- La2Ni4ZnSb3 [P-4m2], 121Sb nuclear gamma resonance (NGR) spectrum: r2SCAN average isomer shift relative to InSb 2.16 mm/s
- Sb2(HPO3)3 [P-1], 121Sb nuclear gamma resonance (NGR) spectrum: r2SCAN average isomer shift relative to InSb -6.00 mm/s
- Ni12CuSb3 [P4/mmm], 121Sb nuclear gamma resonance (NGR) spectrum: r2SCAN average isomer shift relative to InSb 2.96 mm/s
- Nb12InSb3 [Pmmm], 121Sb Mössbauer spectrum: r2SCAN average isomer shift relative to InSb 3.24 mm/s
- Ca2CuZn2Sb3 [P6_3/mmc], 121Sb nuclear gamma resonance (NGR) spectrum: r2SCAN+rVV10 average isomer shift relative to InSb 1.65 mm/s
- Ca2RhPt3Sb4 [P-4m2], 121Sb Mössbauer spectrum: r2SCAN average isomer shift relative to InSb 0.76 mm/s
- La2IrPt3Sb4 [P-4m2], 121Sb nuclear gamma resonance (NGR) spectrum: r2SCAN average isomer shift relative to InSb 1.03 mm/s
- KCd4Sb3 [R-3m], 121Sb nuclear gamma resonance (NGR) spectrum: r2SCAN+rVV10 average isomer shift relative to InSb 0.34 mm/s
- Cs4Sb2Se5 [Cm], 121Sb nuclear gamma resonance (NGR) spectrum: r2SCAN+rVV10 average isomer shift relative to InSb -2.47 mm/s
- PdPt3Sb2 [C2/m], 121Sb nuclear gamma resonance (NGR) spectrum: r2SCAN average isomer shift relative to InSb 0.94 mm/s
- Sr2Ni3PtSb4 [P-4m2], 121Sb nuclear gamma resonance (NGR) spectrum: r2SCAN average isomer shift relative to InSb 0.89 mm/s
- Ti10NiSb5 [I422], 121Sb nuclear gamma resonance (NGR) spectrum: r2SCAN average isomer shift relative to InSb 2.37 mm/s
- SrIr2Sb2 [P2_1/m], 121Sb nuclear gamma resonance (NGR) spectrum: r2SCAN average isomer shift relative to InSb 1.91 mm/s
- Ca4Sb2O [P21/m], 121Sb Mössbauer spectrum: r2SCAN+rVV10 average isomer shift relative to InSb 1.41 mm/s
- RbSbF5 [P1], 121Sb nuclear gamma resonance (NGR) spectrum: r2SCAN average isomer shift relative to InSb 3.20 mm/s
- Mn2Sb3O5I3 [P-1], 121Sb Mössbauer spectrum: r2SCAN+rVV10 average isomer shift relative to InSb -4.24 mm/s
- CrSb2Se4 [C2/m], 121Sb Mössbauer spectrum: r2SCAN+rVV10 average isomer shift relative to InSb -6.16 mm/s
- Ca2MnPd3Sb4 [P-4m2], 121Sb Mössbauer spectrum: r2SCAN average isomer shift relative to InSb 0.47 mm/s
- Ba3Sn2Sb4 [C2/m], 121Sb nuclear gamma resonance (NGR) spectrum: r2SCAN+rVV10 average isomer shift relative to InSb -0.20 mm/s
- Sb2Se [C2/m], 121Sb Mössbauer spectrum: r2SCAN+rVV10 average isomer shift relative to InSb -3.60 mm/s
- Ca2NiPt3Sb4 [P-4m2], 121Sb nuclear gamma resonance (NGR) spectrum: r2SCAN average isomer shift relative to InSb 0.68 mm/s
- La2Pt4ZnSb3 [P-4m2], 121Sb nuclear gamma resonance (NGR) spectrum: r2SCAN average isomer shift relative to InSb 2.12 mm/s
- Sr5Sb4 [Cmce], 121Sb nuclear gamma resonance (NGR) spectrum: r2SCAN+rVV10 average isomer shift relative to InSb 1.11 mm/s
- Fe3TiSb2(PO4)6 [P1], 121Sb nuclear gamma resonance (NGR) spectrum: r2SCAN average isomer shift relative to InSb -8.31 mm/s